Simulation summary

A freestanding 3 nm (100) film of nickel monoaluminide (NiAl) in Pm-3m (thickness 21 atomic layers, two Al-terminated surfaces, T = 300 K, I ∥ [010], resolved by atomic-sphere weights) was studied in DFT-r2SCAN, where its percentage of ballistic conductance due to states more than 75% localized within 5 Å of the surface equals 4 %.